Formula  Space group  System  Method  Theoretical bandgap [eV]
Ta6Mo  R-3, rhombohedral  (10-11) surface, 8.2 Å thin film  DFT-HSE06  0.00
RbSr2TaO5  Immm  -  DFT-r2SCAN  3.92
HfFePtAl  F-43m, cubic  (110) surface, 4.4 Å thin film  DFT-HSE06  0.00
Ti3In3Al2  -  (10-10) film, about 13 Å thick (on the ordered crystal's own axes), with Sn for the outermost Al  DFT-r2SCAN  0.00